Calculated properties

Within r²SCAN with a full core hole, a random O atom in amorphous indium gallium zinc oxide with an atomic ratio of In:Ga:Zn = 1:1:4 (non-defective) (remark: such values missed their lab check; a learned potential made the glass) is found to have an onset of the O K-edge absorption (where the cross-section reaches 0.25 Mb, with 1 eV broadening, calibrated to ZnO's measured peak, mean over 32 sites) of 532.11 eV, an onset of the O K-edge absorption (where the cross-section reaches 0.25 Mb, with 1 eV broadening, calibrated to ZnO's measured peak, lowest of 32 sites) of 531.26 eV, an onset of the O K-edge absorption (where the cross-section reaches 0.25 Mb, with 1 eV broadening, calibrated to ZnO's measured peak, highest of 32 sites) of 532.98 eV, a scatter (1σ) of the onset of the O K-edge absorption (over 32 sites) of 0.44 eV, an onset of the O K-edge absorption (where the cross-section reaches 0.25 Mb, with 1 eV broadening, calibrated to ZnO's measured peak, mean over the 6 sites where it's bonded to 1 Ga and 2 Zn) of 532.09 eV and an onset of the O K-edge absorption (where the cross-section reaches 0.25 Mb, with 1 eV broadening, calibrated to ZnO's measured peak, mean over the 4 sites where it's bonded to 1 Ga and 3 Zn) of 532.53 eV.

AlH2(N(CH3)2)* → AlH2* + N(CH3)2* on the W(110) surface was studied in optB88-vdW//rev-vdW-DF2 (remark: this method puts whole depositions too far uphill), where its reaction energy (each species adsorbed separately) equals 0.00 eV.